| crystal | case | method | remark | result |
|---|---|---|---|---|
| amorphous hydrogenated silicon carbonitride (a-SiCN:H) containing 21 at.% hydrogen (Si₄₆N₃₂C₂₆H₂₈ model) | reaction Si-N + H2 → Si-H + H-N of one molecule with one Si-N bond, at one 1.94 Å bond picked for a low transition state, with the attacked Si bonded to 2 N and 2 C, and the leaving N to 3 Si at angles of 103° and 144° to the bond | r2SCAN on r2SCAN+rVV10 geometries | barely checked against measurements; the glass is a bond-switching model; this glass's gap and easiest reactions may be those of defects; probably about 0.2 eV too low, to judge by coupled cluster on molecules | transition-state energy relative to the gas-phase molecule and pristine glass 1.24 eV; E_TS − E(lowest state of the molecule beside the bond) 0.74 eV |
| a-Hf₂Si₂O₅N₂ | reaction Si-N + HCl → Si-Cl + H-N of one molecule with one Si-N bond, at one 1.72 Å bond picked as typical, with the attacked Si bonded to 2 O and 2 N, and the leaving N to 3 Si at angles of 109° and 128° to the bond | rev-vdW-DF2 on r2SCAN+rVV10 geometries | barely checked against measurements; a learned potential made the glass; other bonds change too; probably about 0.2 eV too low, to judge by coupled cluster on molecules; the search is unsure in glasses with a metal; the attacked bond doesn't fully break | transition-state energy relative to the gas-phase molecule and pristine glass 2.11 eV |
| a-La₂Si₂O₇ | reaction Si-O + HF → Si-F + H-O of one molecule with one Si-O bond, at one 1.61 Å bond picked for a low transition state, with the attacked Si bonded to 4 O, and the leaving O to 1 Si and 2 La at angles of 121° and 125° to the bond | PBE0-D3(BJ) on r2SCAN+rVV10 geometries | barely checked against measurements; a learned potential made the glass; other bonds change too; probably about 0.2 eV too low, to judge by coupled cluster on molecules; the search is unsure in glasses with a metal; the attacked bond doesn't fully break | transition-state energy relative to the gas-phase molecule and pristine glass -0.45 eV |
| a-GeSe₂ | reaction Ge-Se + H2S → Ge-SH + H-Se of one molecule with one Ge-Se bond, mean over 3 typical bonds | PBE0-D3(BJ) on r2SCAN+rVV10 geometries | barely checked against measurements; a learned potential made the glass; probably about 0.2 eV too low, to judge by coupled cluster on molecules; at some sites it includes a lasting rearrangement of the glass | transition-state energy relative to the gas-phase molecule and pristine glass 1.14 eV |
| Si(100)-(2×1), with one H on each dimer atom | etch step (*Si)2SiI2 + I(g) → (*Si)SiI3 + *Si• (I• breaking the Si-Si back bond; once the site has reacted with 1 HI), 1.18 nm² cell | HSE06-D3(BJ)//r2SCAN+rVV10 with a CCSD(T) cluster correction | this method missed its lab check on barriers; a barrierless path may exist; a structure isn't fully relaxed; its electronic state is in doubt; semilocal DFT tends to lower or remove radicals' barriers; without the halogen atom's spin-orbit coupling | apparent activation barrier relative to the separated reactants -0.07 eV |
| a-Ga₂O₃ | reaction Ga-O + NH3 → Ga-NH2 + H-O of one molecule with one Ga-O bond, at one 1.88 Å bond picked as typical, with the attacked Ga bonded to 4 O, and the leaving O to 3 Ga at angles of 123° and 136° to the bond | r2SCAN on r2SCAN+rVV10 geometries | barely checked against measurements; a learned potential made the glass; other bonds change too; probably about 0.2 eV too low, to judge by coupled cluster on molecules; the search is unsure in glasses with a metal; the attacked bond doesn't fully break | transition-state energy relative to the gas-phase molecule and pristine glass 2.33 eV |
| a-MgSiO₃ | reaction Mg-O + H2 → Mg-H + H-O of one molecule with one Mg-O bond, mean over 3 typical bonds | PBE0-D3(BJ) on r2SCAN+rVV10 geometries | barely checked against measurements; a learned potential made the glass; probably about 0.2 eV too low, to judge by coupled cluster on molecules; the search is unsure in glasses with a metal; many such bonds gave no path; at some sites the attacked bond doesn't fully break; at some sites a higher saddle may lie on the way | transition-state energy relative to the gas-phase molecule and pristine glass 2.14 eV |
| porous carbon-doped oxide (SiCOH) with a methyl-to-silicon ratio of 2:3 (Si₂₇C₁₈O₄₅H₅₄ supercell) | reaction Si-CH3 + H2S → Si-SH + CH4 of one molecule with one Si-CH3 bond, at one 1.84 Å bond picked as typical, with the attacked Si bonded to O at 1.62, O at 1.62, O at 1.64 and C at 1.84 Å, and the leaving C to H at 1.09, H at 1.09, H at 1.10 and Si at 1.84 Å at angles of 111°, 111° and 111° to the bond | PBE0-D3(BJ) on r2SCAN+rVV10 geometries | barely checked against measurements; the glass is a bond-switching model; probably about 0.2 eV too low, to judge by coupled cluster on molecules | transition-state energy relative to the gas-phase molecule and pristine glass 2.27 eV; E_TS − E(lowest state of the molecule beside the bond) 2.63 eV |
| otherwise clean GaN(11-20) | reaction NH3(g) + C2H5* → NH2* + C2H6(g) (exchange with a surface group; the molecule's H atom bonds to the surface group's C atom, and the rest of the molecule stays on the surface) at a surface Ga atom, a neighbouring N bears H, 1.14 nm² cell | HSE06-D3(BJ)//r2SCAN+rVV10 | not checked against measurements; the barrier may be largely the molecule's release from another site | relative energy of the transition state (zero = separated reactants) 0.13 eV; reverse activation barrier measured from the adsorbed final state 0.26 eV |
| amorphous GeSe | reaction Ge-Se + CH3OH → Ge-OCH3 + H-Se of one molecule with one Ge-Se bond, lowest found in a search over such bonds | PBE0-D3(BJ) on r2SCAN+rVV10 geometries | barely checked against measurements; a learned potential made the glass; probably about 0.2 eV too low, to judge by coupled cluster on molecules; a higher saddle may lie on the way | transition-state energy relative to the gas-phase molecule and pristine glass 0.54 eV |
| a-Si₄O₅N₂ | reaction Si-O + H2 → Si-H + H-O of one molecule with one Si-O bond, at one 1.63 Å bond picked as typical, with the attacked Si bonded to 2 O and 2 N, and the leaving O to 2 Si at an angle of 152° to the bond | r2SCAN+rVV10 | barely checked against measurements; a learned potential made the glass; probably about 0.2 eV too low, to judge by coupled cluster on molecules; the highest of 2 saddles | transition-state energy relative to the gas-phase molecule and pristine glass 2.74 eV; E_TS − E(lowest state of the molecule beside the bond) 2.88 eV |
| BPSG dielectric containing three boron and two phosphorus atoms per 14 silicon atoms (represented by Si₂₈B₆P₄O₇₅) | reaction B-O + H2S → B-SH + H-O of one molecule with one B-O bond, at one 1.36 Å bond picked as typical, with the attacked B bonded to 3 O, and the leaving O to 1 B and 1 Si at an angle of 137° to the bond | PBE0-D3(BJ) on r2SCAN+rVV10 geometries | barely checked against measurements; the glass is a bond-switching model; probably about 0.2 eV too low, to judge by coupled cluster on molecules; the attacked bond doesn't fully break | transition-state energy relative to the gas-phase molecule and pristine glass 1.84 eV; E_TS − E(lowest state of the molecule beside the bond) 1.79 eV |
| silicon-rich amorphous SiN:H containing 13 at.% hydrogen (modeled as Si₅₂N₅₆H₁₆) | reaction Si-H + HCl → Si-Cl + H2 of one molecule with one Si-H bond, at one 1.49 Å bond picked as typical, with the attacked Si bonded to 1 H, 1 N and 2 Si, and the leaving H to 1 Si | r2SCAN on r2SCAN+rVV10 geometries | barely checked against measurements; the glass is a bond-switching model; probably about 0.2 eV too low, to judge by coupled cluster on molecules | transition-state energy relative to the gas-phase molecule and pristine glass 1.68 eV; E_TS − E(lowest state of the molecule beside the bond) 1.47 eV |
| amorphous GeS2 | reaction S-S + HCl → S-Cl + H-S of one molecule with one S-S bond, lowest found in a search over such bonds | r2SCAN+rVV10 | barely checked against measurements; a learned potential made the glass; probably about 0.2 eV too low, to judge by coupled cluster on molecules; the molecule may have easier ways to react; a higher saddle may lie on the way | transition-state energy relative to the gas-phase molecule and pristine glass 1.07 eV |
| hydroxylated monoclinic HfO₂(-111) with 2.3 terminal and 2.3 bridging OH/nm² | reaction W(CO)6 → W(CO)5* + CO (neutral ligand's displacement), 1.31 nm² cell | ωB97M-V//r2SCAN+rVV10 | not checked against measurements; the barrier may be largely the molecule's release from another site | relative energy of the transition state (zero = separated reactants) 0.52 eV; reverse activation barrier measured from the adsorbed final state 1.02 eV |
| a-As₂Se₃ | reaction As-As + HF → As-F + H-As of one molecule with one As-As bond, at one 2.46 Å bond picked as typical, with the attacked As bonded to 2 Se and 1 As, and the leaving As to 2 Se and 1 As at angles of 88° and 105° to the bond | rev-vdW-DF2 on r2SCAN+rVV10 geometries | barely checked against measurements; a learned potential made the glass; probably about 0.2 eV too low, to judge by coupled cluster on molecules; the highest of 2 saddles | transition-state energy relative to the gas-phase molecule and pristine glass 1.43 eV; E_TS − E(lowest state of the molecule beside the bond) 1.84 eV |
| amorphous SiOCN with 11 at.% H (Si₄₀O₄₀N₁₈C₁₀H₁₄ model) | reaction Si-C + H2S → Si-SH + H-C of one molecule with one Si-C bond, at one 1.86 Å bond picked as typical, with the attacked Si bonded to 2 O, 1 N and 1 C, and the leaving C to 2 H and 2 Si at angles of 109°, 110° and 112° to the bond | r2SCAN+rVV10 | barely checked against measurements; the glass is a bond-switching model; probably about 0.2 eV too low, to judge by coupled cluster on molecules | transition-state energy relative to the gas-phase molecule and pristine glass 2.56 eV; E_TS − E(lowest state of the molecule beside the bond) 3.20 eV |
| hydroxylated (101) surface of α-cristobalite SiO₂, 4.9 OH nm⁻², all single silanols | reaction O-AlMe2* + O3 → O-AlMe(OOOMe)* (oxidant's insertion; following O-H* + AlMe3 → O-AlMe2* + CH4; the grafted Al is bonded to one O and one OH of the surface), 1.63 nm² cell | RPBE//r2SCAN+rVV10 | not checked against measurements; a barrierless path may exist; a lower path may exist; one determinant describes ozone poorly | relative energy of the transition state (zero = separated reactants) -0.33 eV; reverse barrier 2.10 eV |
| amorphous SiC:H with a hydrogen content of 42 at.% (simulation cell Si₄₀C₄₄H₆₀) | reaction Si-CH3 + CH3OH → Si-OCH3 + CH4 of one molecule with one Si-CH3 bond, lowest found in a search over such bonds | r2SCAN+rVV10 | barely checked against measurements; the glass is a bond-switching model; probably about 0.2 eV too low, to judge by coupled cluster on molecules | transition-state energy relative to the gas-phase molecule and pristine glass 1.60 eV |